Simulation summary

CsRbSrSn2S4 in Cm | HSE06 | energy relative to the composition-weighted average of Cs2SrSn2S4 and Rb2SrSn2S4 in their C2/m forms: 1.899 meV atom⁻¹